Simulation summary

Q: What does DFT-r2SCAN give for ordered V5Ge1.5Si1.5 [Fmm2]?
A: The n(Si 3p) per atom summed over filled states is 3.1 and the Si 3p-band center vs. E_F (occupied states) is -3.58 eV.

Task: estimate the DFT-r2SCAN result for MgSc4 [I4/mmm].
Answer: interband imaginary permittivity ε″ at 3 eV 8.1 and interband imaginary permittivity ε″ at 5 eV 3.1

Q: What does DFT-HSE06 give for Mn4Se8Sn [R-3m]?
A: The calculated band gap E_g is 0.0 eV.

Q: What does DFT-r2SCAN give for Ga2MgPd4Y [P4/mmm]?
A: The main component V_zz of the EFG tensor at Pd is -2.41 ×10²¹ V/m², the EFG asymmetry parameter η at the Pd site is 0.90, the magnitude of the Pd quadrupole coupling constant is 38.4 MHz and the highest pure quadrupole resonance frequency of palladium is 10.3 MHz.

Task: estimate the DFT-r2SCAN result for InMg [R-3m].
Answer: average Bader volume per Mg atom 8.6 Å3 and average Bader volume per In atom 38.0 Å3

Q: What does DFT-r2SCAN give for AuSc4Se3 [P2/c]?
A: The density of states at the Fermi level is 0.52 per eV per atom.

Q: What does r2SCAN+U+rVV10 give for Br6MnRb2 [Fm-3m]?
A: The calculated minimum direct band gap is 0.46 eV.

Q: What does r2SCAN+rVV10 give for C24H28B2N16O2Sr [P-1]?
A: The K_0 is 13 GPa.

Task: estimate the DFT-r2SCAN result for As3AuCu4Sr2 [P-4m2].
Answer: interband imaginary permittivity ε″ at 3 eV 11 and interband imaginary permittivity ε″ at 5 eV 7.2

Task: estimate the DFT-r2SCAN result for magnesium hafnate [Cmcm].
Answer: distance to the convex hull 201 meV atom⁻¹, E_coh 6.59 eV per atom, mass density 7.09 g/cc and heat of formation with spin-orbit effects included -3.268 eV per atom

Task: estimate the DFT-r2SCAN result for Ga2LaSc [P4/mmm].
Answer: 11 component of the elastic stiffness tensor in Voigt notation 87.9 GPa, 12 component of the elastic stiffness tensor in Voigt notation 62.5 GPa, 13 component of the elastic stiffness tensor in Voigt notation 50.1 GPa, 33 component of the elastic stiffness tensor in Voigt notation 119 GPa, 44 component of the elastic stiffness tensor in Voigt notation 53.6 GPa and 66 component of the elastic stiffness tensor in Voigt notation 59.7 GPa

Q: What does DFT-r2SCAN give for RhV15 [Pm-3m]?
A: The average Bader volume per V atom is 12.8 Å3 and the average Bader volume per Rh atom is 20.1 Å3.

Task: estimate the DFT-r2SCAN result for MgPdSn [P-62m].
Answer: N_4d(E_F) of Pd in states/(eV·Pd atom) 0.14, N_5s(E_F) of Sn in states/(eV·Sn atom) 0.053 and N_5p(E_F) of Sn in states/(eV·Sn atom) 0.45

Q: What does DFT-r2SCAN give for AlGa2Ni9 [P4/mmm]?
A: The interband imaginary permittivity ε″ at 0.5 eV is 29, the interband imaginary permittivity ε″ at 0.75 eV is 53, the interband imaginary permittivity ε″ at 1 eV is 68, the interband imaginary permittivity ε″ at 1.25 eV is 53, the interband imaginary permittivity ε″ at 1.5 eV is 42 and the interband imaginary permittivity ε″ at 2 eV is 23.

Q: What does r2SCAN+rVV10 give for C26H6F10N2 [P-1]?
A: The main component V_zz of the EFG tensor at N is -10.0 ×10²¹ V/m², the EFG asymmetry parameter η at the N site is 0.29, the magnitude of the N quadrupole coupling constant is 4.94 MHz and the highest pure quadrupole resonance frequency of nitrogen is 4.07 MHz.

Q: What does DFT-r2SCAN give for Pd8SiP2 [C2/m]?
A: The unscreened Drude plasma energy is 4.30 eV, the smallest principal Drude plasma energy ħω_p is 3.47 eV, the energy of the lowest plasmon mode is 16.95 eV, the −ε_1/ε_2 at 633 nm is 0.08, the solar-weighted absorptance of an optically thick sample is 43 % and the T_vis of a 10 nm film is 26 %.

Q: What does DFT-r2SCAN give for O8ScSe2Tl [C2/m]?
A: The main component V_zz of the EFG tensor at Tl is -5.92 ×10²¹ V/m², the EFG asymmetry parameter η at the Tl site is 0.20, the main component V_zz of the EFG tensor at Sc is -1.14 ×10²¹ V/m², the EFG asymmetry parameter η at the Sc site is 0.88, the magnitude of the Sc quadrupole coupling constant is 6.04 MHz and the highest pure quadrupole resonance frequency of scandium is 1.19 MHz.

Task: estimate the DFT-r2SCAN result for TiFeNiIr [Pmmm].
Answer: formation energy from the elements -0.5 eV per atom

Q: What does r2SCAN+rVV10 give for SrLaAsS [R3m]?
A: The effective hole mass parallel to the ab plane is 0.81 m_e and the hole effective mass along the c axis is 1.1 m_e.

Task: estimate the r2SCAN+rVV10 result for Fr2CeAg2Te4 [C2/m].
Answer: calculated band gap E_g 0.2 eV

Task: estimate the r2SCAN+rVV10 result for As4Ba2Sr3 [P21/c].
Answer: 46 component of the elastic stiffness tensor in Voigt notation 6.9 GPa

Task: estimate the DFT-r2SCAN result for Ti4CrMn5 [P4/mmm].
Answer: saturation magnetic polarisation J_s 0.35 T and spin polarization ratio at the Fermi level -38 %

Task: estimate the DFT-r2SCAN result for NiRuSc2 [P4/mmm].
Answer: formation energy from the elements -0.6 eV per atom

Task: estimate the DFT-r2SCAN result for Hg2IrLi2O6 [C2/m].
Answer: calculated minimum direct band gap 0.16 eV